crystal, case, functional, remark, "removal energy at the easiest site found, with any ligands taken from the surface [eV]"
"initially bare monoclinic HfO2(-111), after replacing 3.1 O per nm² by 2 Cl each", "removal of one surface atom as HfCl4(g), 1.31 nm² cell", rev-vdW-DF2//r2SCAN+rVV10, not checked against measurements; an upper bound, 5.12
"Si0.5Ge0.5(100)-(2×1), with one H on each dimer atom, after adsorbing 1.6 O per nm²", "removal of one surface atom as SiH(g), 1.23 nm² cell", HSE06//r2SCAN+rVV10, "not checked against measurements; a rebuilt layer, which a real surface needn't reach; an upper bound; one random arrangement of the alloy", 5.43
"Cl-adsorbed Al(111) (θ = 14.5 Cl/nm², initially adsorbate-free surface)", "removal of one surface atom as AlCl3(g), 0.83 nm² supercell", r2SCAN+rVV10, "not checked against measurements; a rebuilt layer, which a real surface needn't reach; an upper bound", 0.95
"Mo(110), with half a layer of O in threefold hollows (2×1), after adsorbing 21.5 F per nm²", "removal of one surface atom as MoOF4(g), 1.12 nm² cell", r2SCAN+rVV10, "not checked against measurements; a rebuilt layer, which a real surface needn't reach; an upper bound", 2.83
"Si(111):Cl with one Cl on every top-layer Si atom, plus 5.2 adsorbed Cl per nm²", "removal of one surface atom as SiCl4(g), 1.15 nm² supercell", RPBE//r2SCAN+rVV10, "not checked against measurements; a rebuilt layer, which a real surface needn't reach; an upper bound", 0.92
surface formed by adsorbing HF on bare rutile TiO₂(110) at an areal density of 5.2 nm⁻², "removal of one surface atom as TiF4(g), 1.15 nm² supercell", r2SCAN+rVV10, "not checked against measurements; a rebuilt layer, which a real surface needn't reach; an upper bound; sensitive to the slab's thickness", 5.70
"4H-SiC(0001), with one H on each top Si atom, after adsorbing 2.0 H per nm²", "removal of one surface atom as SiH4(g), 0.98 nm² supercell", rev-vdW-DF2//r2SCAN+rVV10, "not checked against measurements; a rebuilt layer, which a real surface needn't reach; an upper bound; on the hexagonally stacked one of this polytype's two terraces", 5.62
reorganized amorphous SiO₂ surface with OH termination after HF adsorption to a coverage of 2.8 nm⁻², "removal of one surface atom as H2O(g), 1.45 nm² supercell", HSE06//r2SCAN+rVV10, "not checked against measurements; a rebuilt layer, which a real surface needn't reach; an upper bound; one patch of a glass that a learned potential made", 0.43
"HCl-adsorbed InP(110) (surface density 8.2 HCl nm⁻², no preadsorbed species)", "removal of one surface atom as PCl3(g), 1.47 nm² supercell", rev-vdW-DF2//r2SCAN+rVV10, "not checked against measurements; a rebuilt layer, which a real surface needn't reach; an upper bound", 3.50
"O-adsorbed W(110) (θ = 28.3 O/nm², initially adsorbate-free surface)", "removal of one surface atom as WO3(g), 0.85 nm² supercell", rev-vdW-DF2//r2SCAN+rVV10, "not checked against measurements; a rebuilt layer, which a real surface needn't reach; an upper bound", 6.73
"initially bare Ni(100), after adsorbing 16.7 N per nm²", "removal of one surface atom as Ni(g), 0.96 nm² cell", r2SCAN+rVV10, "not checked against measurements; a rebuilt layer, which a real surface needn't reach; an upper bound; its electronic state is in doubt", 6.24
"O adsorbed on clean diamond C(100)-2×1 with unbuckled dimers, 1.0 atoms/nm²", "removal of one surface atom as C(g), 1.01 nm² supercell", r2SCAN+rVV10, not checked against measurements; an upper bound; its electronic state is in doubt; r2SCAN+rVV10's magnetism here may be an artefact, 7.14
"initially bare Ag(100), after adsorbing 0.8 Cl per nm²", "removal of one surface atom as AgCl(g), 1.33 nm² cell", rev-vdW-DF2//r2SCAN+rVV10, not checked against measurements; an upper bound, 3.24
"AlN(10-10), with one OH on each top Al and one H on each top N, after adsorbing 6.5 HCl per nm²", "removal of one surface atom as NH3(g), 0.93 nm² supercell", rev-vdW-DF2//r2SCAN+rVV10, "not checked against measurements; a rebuilt layer, which a real surface needn't reach; an upper bound; the starting surface has a lower form", 1.66
"hydroxylated α-Al₂O₃(0001) at 15.3 bridging OH per 100 Å², after replacing 15.3 OH per 100 Å² by F", "removal of one surface atom as AlF3(g), 1.37 nm² supercell", rev-vdW-DF2//r2SCAN+rVV10, not checked against measurements; an upper bound, 3.89
"hydroxylated rutile SnO2(110), with 4.7 terminal OH and 4.7 bridging OH per nm², after adsorbing 3.1 HCl per nm²", "removal of one surface atom as H2O(g), 1.29 nm² cell", RPBE//r2SCAN+rVV10, not checked against measurements; an upper bound; sensitive to the slab's thickness, 0.41
initially clean Ge(100)-p(2×2) with buckled dimers after adsorption of 7.8 H atoms per nm², "removal of one surface atom as GeH4(g), 1.28 nm² supercell", RPBE//r2SCAN+rVV10, "not checked against measurements; a rebuilt layer, which a real surface needn't reach; an upper bound", 2.36
reorganized amorphous InGaZnO₄ surface with OH termination after HCl adsorption to a coverage of 3.4 nm⁻², "removal of one surface atom as GaCl3(g), 1.16 nm² supercell", RPBE//r2SCAN+rVV10, "not checked against measurements; a rebuilt layer, which a real surface needn't reach; an upper bound; one patch of a glass that a learned potential made", 1.39
"Ir(111), with a quarter layer of O in fcc hollows (2×2), after adsorbing 7.9 Cl per nm²", "removal of one surface atom as IrCl3(g), 1.02 nm² supercell", r2SCAN+rVV10, not checked against measurements; an upper bound, 4.13
"hydroxylated wurtzite ZnO(0001) with 5.6 bridging OH per nm², after replacing 3.7 OH per nm² by F", "removal of one surface atom as ZnF2(g), 1.08 nm² supercell", HSE06//r2SCAN+rVV10, not checked against measurements; an upper bound; the polar slab has an unscreened field, 3.55
"hydroxylated bixbyite In₂O₃(111), with 3.4 bridging OH per nm², after replacing 2.3 OH per nm² by F", "removal of one surface atom as InF3(g), 1.78 nm² supercell", rev-vdW-DF2//r2SCAN+rVV10, not checked against measurements; an upper bound, 7.89
"initially bare Cu(100), after adsorbing 15.8 O per nm²", "removal of one surface atom as Cu(g), 1.01 nm² cell", RPBE//r2SCAN+rVV10, "not checked against measurements; a rebuilt layer, which a real surface needn't reach; an upper bound; r2SCAN+rVV10's magnetism here may be an artefact", 3.55
"S-adsorbed Ru(0001) (θ = 1.3 S/nm², initially adsorbate-free surface)", "removal of one surface atom as Ru(g), 0.76 nm² supercell", RPBE//r2SCAN+rVV10, not checked against measurements; an upper bound, 7.72
initially bare NiO(100) with 5.8 O per nm² removed and 2 Cl put in place of each, "removal of one surface atom as NiCl2(g), 1.38 nm² supercell", HSE06//r2SCAN+rVV10, "not checked against measurements; a rebuilt layer, which a real surface needn't reach; an upper bound", 1.70
MoS₂ monolayer with an H adatom density of 1.4 nm⁻², "removal of one surface atom as H2S(g), 1.40 nm² supercell", r2SCAN+rVV10, not checked against measurements; an upper bound, -0.12
"initially bare TiN(100), after adsorbing 5.6 H per nm²", "removal of one surface atom as NH3(g), 0.71 nm² cell", r2SCAN+rVV10, "not checked against measurements; a rebuilt layer, which a real surface needn't reach; an upper bound", 1.10
"rearranged form of bare C54-TiSi2(001), after adsorbing 23.0 H per nm²", "removal of one surface atom as SiH4(g), 1.57 nm² cell", r2SCAN+rVV10, "not checked against measurements; a rebuilt layer, which a real surface needn't reach; an upper bound", 0.95
"β-Si₃N₄(0001) slab functionalized with F (6.0 nm⁻²) and NH (6.0 nm⁻²), with HF subsequently adsorbed at 5.3 nm⁻²", "removal of one surface atom as NH3(g), 1.50 nm² supercell", RPBE//r2SCAN+rVV10, "not checked against measurements; a rebuilt layer, which a real surface needn't reach; an upper bound", 0.56
initially adsorbate-free monoclinic ZrO₂(1̄11) after uptake of 6.8 HCl per nm², "removal of one surface atom as H2O(g), 1.33 nm² supercell", rev-vdW-DF2//r2SCAN+rVV10, "not checked against measurements; a rebuilt layer, which a real surface needn't reach; an upper bound", 1.21